Q: What does PET-OMAD-S (machine-learned potential) give for Ta2TiSiC4 (P3m1)?
A: The GH is 77.00 GPa, the isotropic Young's modulus in the Voigt–Reuss–Hill (VRH) scheme is 204.2 GPa, the elastic stiffness coefficient c11 is 308.8 GPa, the elastic stiffness coefficient c12 is 133.6 GPa, the elastic stiffness coefficient c13 is 134.9 GPa and the elastic stiffness coefficient c33 is 338.7 GPa.

Q: What does PET-OMAD-S (machine-learned potential) give for ScPdP (P-62m)?
A: The GH is 70.19 GPa, the isotropic Young's modulus in the Voigt–Reuss–Hill (VRH) scheme is 179.7 GPa, the elastic stiffness coefficient c11 is 224.4 GPa, the elastic stiffness coefficient c12 is 91.28 GPa, the elastic stiffness coefficient c13 is 91.22 GPa and the elastic stiffness coefficient c33 is 228.9 GPa.

Q: What does PET-OMat-S (machine-learned potential) give for hexagonal Zr-Co-In compound Zr6CoIn2 (P-62m)?
A: The GH is 40.44 GPa, the isotropic Young's modulus in the Voigt–Reuss–Hill (VRH) scheme is 105.8 GPa, the elastic stiffness coefficient c11 is 142.2 GPa, the elastic stiffness coefficient c12 is 68.19 GPa, the elastic stiffness coefficient c13 is 68.56 GPa and the elastic stiffness coefficient c33 is 130.6 GPa.

Q: What does PBEsol give for TaMoNiAl (F-43m)?
A: The GH is 73.00 GPa, the isotropic Young's modulus in the Voigt–Reuss–Hill (VRH) scheme is 195.2 GPa, the elastic stiffness coefficient c11 is 292.3 GPa, the elastic stiffness coefficient c12 is 153.1 GPa, the elastic stiffness coefficient c44 is 75.38 GPa and the Poisson's ratio from the Hill-averaged bulk and shear moduli is 0.337.

Task: estimate the EAM (force field) result for orthorhombic Fe-Pd-Pt compound Fe4Pd3Pt2 (Imm2).
Answer: GH 60.81 GPa, isotropic Young's modulus in the Voigt–Reuss–Hill (VRH) scheme 165.1 GPa, maximum zone-centre vibrational frequency of the computational cell 263.3 cm^-1, energy relative to the composition-weighted average of Fe4Pd5 and Fe4Pt5 in their I4/mmm forms 30.54 meV atom⁻¹, Poisson's ratio from the Hill-averaged bulk and shear moduli 0.357 and aggregate compressional wave velocity VP 4.577 km/s

Task: estimate the PET-OMAD-S (machine-learned potential) result for tetragonal ordered LaZr0.75Ti0.25Si (I-42m).
Answer: GH 27.39 GPa, isotropic Young's modulus in the Voigt–Reuss–Hill (VRH) scheme 72.67 GPa, maximum zone-centre vibrational frequency of the computational cell 285.1 cm^-1, energy relative to the composition-weighted average of LaZrSi and LaTiSi in their P4/nmm forms 4.532 meV atom⁻¹ and Poisson's ratio from the Hill-averaged bulk and shear moduli 0.327

Q: What does PET-OMat-S (machine-learned potential) give for hexagonal Hf-Zr-Fe-Sn compound Hf3Zr3FeSn2 (P-62m)?
A: The GH is 56.57 GPa, the isotropic Young's modulus in the Voigt–Reuss–Hill (VRH) scheme is 144.6 GPa, the elastic stiffness coefficient c11 is 183.6 GPa, the elastic stiffness coefficient c12 is 71.73 GPa, the elastic stiffness coefficient c13 is 82.45 GPa and the elastic stiffness coefficient c33 is 142.6 GPa.

Task: estimate the HSE06 result for CaMg3F8 (Immm).
Answer: GH 39.94 GPa, isotropic Young's modulus in the Voigt–Reuss–Hill (VRH) scheme 104.2 GPa, energy relative to the composition-weighted average of MgF2 and CaF2 in their P42/mnm forms 32.20 meV atom⁻¹, Poisson's ratio from the Hill-averaged bulk and shear moduli 0.304, aggregate compressional wave velocity VP 6.871 km/s and shear sound speed (polycrystalline) 3.646 km/s